Ta₉Ir intermetallic in C2/m / DFT (PBEsol) / formation energy: -0.2 eV per atom
Zr2NiAsP in P63/mmc / r2SCAN meta-GGA / formation energy: -1.3 eV per atom
gadolinium silver aluminum germanide (GdAgAl₄Ge₂) in R3̄m / HSE06 hybrid DFT / formation energy: -0.3 eV per atom
BaCuAsF in P4/nmm / TM (remark: doubtful: it includes the strain energy of another functional's geometry) / formation energy: -1.8 eV per atom
Sc2CuGeO5 in P3m1 / r2SCAN+rVV10 / formation energy: -2.3 eV per atom
Pt4SiGe3 in Pm / revTPSS (remark: doubtful: it includes the strain energy of another functional's geometry) / formation energy: -0.6 eV per atom
WMnFeZn intermetallic in F4̄3m / DFT (PBEsol) / formation energy: 0.0 eV per atom
Ru₂PdNiSiGe₃ in P1, P1 ordering, 17% unlike pairs / r2SCAN meta-GGA / formation energy: -0.4 eV per atom
PbCd₄S₃Se₂ in I4mm / r2SCAN meta-GGA / formation energy: -0.6 eV per atom
Bi₂Si₃S₉ in P6₃/m / SevenNet-0+D3(BJ) (machine-learned potential) / formation energy: -0.5 eV per atom
Co₃PtNi₂ intermetallic in P2/m / r2SCAN meta-GGA / formation energy: 0.0 eV per atom
La₃Rh₂InGa₂ intermetallic in Amm2 / DFT (PBEsol) / formation energy: -0.7 eV per atom